Simulation summary

VTi2WS8 in Cmm2, +3.6% biaxial strain in the (001) plane, other dimensions held / r²SCAN / mean nearest-neighbour (NN) spacing 2.353 angstrom / shortest Ti nearest-neighbour distance 2.364 angstrom / longest Ti–X distance (X = first-shell neighbor) 2.615 angstrom
VOCl, 2D form, +2.4% biaxial strain in its plane / PBEsol / mean nearest-neighbour (NN) spacing 2.109 angstrom / thickness t measured between outermost atomic centres 4.839 angstrom / shortest Cl nearest-neighbour distance 2.355 angstrom / longest Cl–X distance (X = first-shell neighbor) 2.355 angstrom
HgAsNI2 in Amm2, on the lattice of HgPNI2 / rev-vdW-DF2 / mean nearest-neighbour (NN) spacing 2.303 angstrom / average first-shell bond length around the As site 1.650 angstrom
FeB-type HfSi, +2% uniaxial strain along [100], other dimensions held / r²SCAN / mean nearest-neighbour (NN) spacing 2.582 angstrom / shortest Hf nearest-neighbour distance 2.704 angstrom / longest Hf–X distance (X = first-shell neighbor) 2.914 angstrom
Mg3PbSe2Te2 in Pm, on the lattice of PbCd3Se2Te2 / PBE / mean nearest-neighbour (NN) spacing 2.752 angstrom / avg. NN distance at the Mg site (4 neighbors) 2.778 angstrom
InLaLi2 in Fm-3m, on the lattice of Li2MgIn / PBEsol / mean nearest-neighbour (NN) spacing 2.870 angstrom / avg. NN distance at the La site (8 neighbors) 2.870 angstrom
Ge4S7Se in R3m, on the lattice of Sn4S7Se / PBEsol / mean nearest-neighbour (NN) spacing 2.490 angstrom / avg. NN distance at the Ge site (6 neighbors) 2.511 angstrom
InScGe in F-43m, on the lattice of ScAuGe / PBE / mean nearest-neighbour (NN) spacing 2.721 angstrom / avg. NN distance at the In site (8 neighbors) 2.721 angstrom